crystal, symmetry, case, functional, remark, result
barium manganese ruthenium oxide Ba3MnRu2O9, P-3m1, at 300 K, r2SCAN+U, -, lattice thermal conductivity 4.7 W/(m K); isotopically pure lattice thermal conductivity 4.7 W/(m K); lattice thermal conductivity in 100 nm grains 3.4 W/(m K); lattice thermal diffusivity 1.8 mm²/s; isochoric heat capacity 2.58 MJ/(m³ K); heat capacity weighted anharmonic linewidth percent of frequency 2.1
cubic W2HfO8, -, -, r2SCAN, -, strongest Raman line 1042 cm-1; strongest Raman line percent of area 22; strongest Raman line efficiency 180 ×10⁻⁹ per cm per sr; total Raman efficiency 820 ×10⁻⁹ per cm per sr; mean electronic permittivity 3.31
AlInCu2Se2S2, P1, -, r2SCAN, -, electronic permittivity 7.66; ionic permittivity 2.51; refractive index 2.77; birefringence 0.058; reflectance below the gap 0.220; electronic polarisability 28.1 Å³ per formula unit
NH4Co(HCO2)Cl2, C2/c, -, r2SCAN+U+rVV10, -, highest phonon frequency 3431 cm-1; highest longitudinal phonon frequency at gamma 3431 cm-1; mean phonon frequency 961 cm-1; Debye temperature of the mean phonon frequency 1843 K; widest phonon gap 1291 cm-1; zero point energy 178.7 meV/atom
hafnium titanium nitride Hf2TiN, Immm, -, r2SCAN, -, rms displacement along one axis at 0 K (Hf) 0.029 Å; rms displacement along one axis at 0 K (Ti) 0.041 Å; rms displacement along one axis at 0 K (N) 0.050 Å
GaAgTeSe, Cc, holes, HSE06+SOC, -, Seebeck coefficient at 600 K (doping 1e+18 per cm³) 526 μV/K; Seebeck coefficient at 600 K (doping 1e+19 per cm³) 334 μV/K; Seebeck coefficient at 600 K (doping 1e+20 per cm³) 180 μV/K; Seebeck coefficient at 600 K (doping 1e+21 per cm³) 82 μV/K
HgCu2GeTe2Se2, C2, -, r2SCAN+rVV10, -, volume 25.4 Å³/atom
K2AuP, Cmcm, -, r2SCAN+rVV10 and r2SCAN, -, electron Frohlich coupling 1.15; electron polaron binding 23 meV; electron polaron mass 0.37 m_e; mean longitudinal polar phonon 19 meV
3R-CaSi2, -, -, r2SCAN, -, thermal expansion at 300 K (a) 7.5 ppm/K; thermal expansion at 300 K (b) 7.5 ppm/K; thermal expansion at 300 K (c) 12.2 ppm/K
Pd5Al3, Pbam, -, r2SCAN, -, highest phonon frequency 346 cm-1; mean phonon frequency 180 cm-1; Debye temperature of the mean phonon frequency 345 K; widest phonon gap 29 cm-1; zero point energy 33.5 meV/atom; isochoric specific heat at 298 K 0.303 J/(g K)
BiBaAsO6, P312, at 300 K, r2SCAN, -, lattice thermal conductivity (a) 5.4 W/(m K); lattice thermal conductivity (b) 5.4 W/(m K); lattice thermal conductivity (c) 3.4 W/(m K)
silver zinc indium sulfide AgZn2InS4, I-42m, -, r2SCAN, -, "rms displacement at 298 K (Ag, c) 0.146 Å; rms displacement at 298 K (Ag, perpendicular to c) 0.157 Å; rms displacement at 298 K (Zn, c) 0.115 Å; rms displacement at 298 K (Zn, perpendicular to c) 0.114 Å; rms displacement at 298 K (In, c) 0.098 Å; rms displacement at 298 K (In, perpendicular to c) 0.110 Å"
double perovskite IrLa2NaO6, -, at 600 K, r2SCAN, -, frequency below which heat is carried (50%) 49 cm-1; frequency below which heat is carried (90%) 145 cm-1
CrB2F8, C2/c, -, r2SCAN+U, -, highest phonon frequency 1279 cm-1; highest longitudinal phonon frequency at gamma 1279 cm-1; mean phonon frequency 447 cm-1; Debye temperature of the mean phonon frequency 858 K; widest phonon gap 174 cm-1; zero point energy 83.2 meV/atom
ZrSi2O6, C2/c, -, r2SCAN, -, rms displacement along one axis at 0 K (Zr) 0.033 Å; rms displacement along one axis at 0 K (Si) 0.041 Å; rms displacement along one axis at 0 K (O) 0.057 Å
β-B2O3, Cmc2_1, at 300 K, r2SCAN, -, median free path (heat carriers) 160 nm; median speed (heat carriers) 6.6 km/s; median lifetime (heat carriers) 21 ps
Cu3AsF12, Im-3m, -, r2SCAN, "has imaginary modes; may be too low, without LO-TO splitting", highest phonon frequency 699 cm-1
BaGeN2, Cmce, at 600 K, r2SCAN, -, lattice thermal conductivity (a) 2.4 W/(m K); lattice thermal conductivity (b) 1.0 W/(m K); lattice thermal conductivity (c) 2.2 W/(m K)
Ba6TeSe2S3, C2/m, holes, r2SCAN+SOC, -, highest power factor over relaxation time (300 K) 4.8 ×10¹⁰ W/(m K² s); highest power factor over relaxation time (600 K) 9.5 ×10¹⁰ W/(m K² s); highest power factor over relaxation time (900 K) 14 ×10¹⁰ W/(m K² s)
MnPrGeO5, P-1, at 300 K, r2SCAN+U, -, lattice thermal conductivity 5.0 W/(m K); isotopically pure lattice thermal conductivity 5.0 W/(m K); lattice thermal conductivity in 100 nm grains 3.4 W/(m K); lattice thermal diffusivity 2.0 mm²/s; isochoric heat capacity 2.50 MJ/(m³ K); heat capacity weighted anharmonic linewidth percent of frequency 1.9
Mn2ZnGeO6, R3, at 300 K, r2SCAN+U, -, lattice thermal conductivity within one 100 nm grain (a) 4.8 W/(m K); lattice thermal conductivity within one 100 nm grain (b) 4.8 W/(m K); lattice thermal conductivity within one 100 nm grain (c) 3.1 W/(m K)
barium calcium selenide Ba4CaSe5, R-3m, at 600 K, r2SCAN+rVV10, -, lattice thermal conductivity within one 100 nm grain (a) 1.6 W/(m K); lattice thermal conductivity within one 100 nm grain (b) 1.6 W/(m K); lattice thermal conductivity within one 100 nm grain (c) 1.3 W/(m K)
Ga2MnTe3S, P1, at 600 K, r2SCAN+rVV10, -, frequency below which heat is carried in 100 nm grains (50%) 38 cm-1; frequency below which heat is carried in 100 nm grains (90%) 73 cm-1
europium iodide EuI2, Pnma, at 300 K, r2SCAN+rVV10, -, lattice thermal conductivity 0.96 W/(m K); isotopically pure lattice thermal conductivity 0.96 W/(m K); lattice thermal conductivity in 100 nm grains 0.70 W/(m K); lattice thermal diffusivity 0.95 mm²/s; isochoric heat capacity 1.01 MJ/(m³ K); heat capacity weighted anharmonic linewidth percent of frequency 2.8